According to PBEsol, PbBaN$_{2}$C$_{2}$S$_{2}$Cl$_{2}$ [Pm, No. 6] (uniaxial strain ε = -0.8% along [010]) has a strain energy per atom of 0.154 meV/atom and an applied uniaxial stress (σ > 0 for tension) of -0.215 GPa.
According to HSEsol, SnSi$_{2}$GeO$_{8}$ [P2, No. 3] has a calculated band gap of 4.72 eV.
At the r2SCAN level, Ag$_{2}$CO$_{3}$ (silver carbonate) [P2$_{1}$/m, No. 11] (remark: doubtful) shows a m$_{h}$* (harmonic average over directions) of 1.141 m_e.
At the MACE-MPA-0 (machine-learned potential) level, CdSeO$_{3}$ (cadmium selenite) [Pnma, No. 62] (+2.25% [010]/[100] shear strain) shows a strain energy per atom of 0.336 meV/atom and a shearing stress of 0.337 GPa.
According to PBE, TmCoSi [Pnma] has a volume of 16.2 Å³ per atom.
At the PBE level, ordered W$_{0.5}$Mo$_{0.5}$O$_{3}$ [Amm2, No. 38] (external pressure of 1.5 GPa) (remark: doubtful) shows a m$_{h}$* (harmonic average over directions) of 1.771 m_e.
According to PBEsol, FeRuBi$_{2}$O$_{6}$ [R3, No. 146] ((0001)-plane biaxial strain: -1.5%) has a density of states N(E) averaged over approximately E$_{F}$ ± 0.2 eV of 0.672 states/eV per atom, a maximum local spin moment of 3.594 μB, a strain energy per atom of 3.903 meV/atom and an average in-plane normal stress (+ tensile, − compressive) of -3.292 GPa.
According to PBEsol, GaBO$_{2}$Se [Ima2, No. 46] has a m$_{h}$* (harmonic average over directions) of 2.456 m_e.
At the PET-OMat-S (machine-learned potential) level, FeSi-type ruthenium monosilicide [P2$_{1}$3, No. 198] (uniaxial strain ε = +3% along [111]) shows a volume of 13.5 Å³ per atom.
According to HSEsol, a sheet of Pb$_{3}$GeSSe$_{2}$Te (uniaxial Δa/a$_{0}$ = +0.75%, with a the shortest lattice vector) (remark: doubtful) has an ionization potential (IP) of 5.01 eV.
According to PET-OMat-S (machine-learned potential), CoWGe [P$\bar{6}$2m, No. 189] ((10$\bar{1}$0)-plane biaxial strain: -3%) has a strain energy per atom of 28.65 meV/atom and an average in-plane normal stress (+ tensile, − compressive) of -11.48 GPa.
According to HSEsol, TiSi$_{2}$O$_{6}$ [C222, No. 21] has a calculated lowest direct bandgap of 5.929 eV.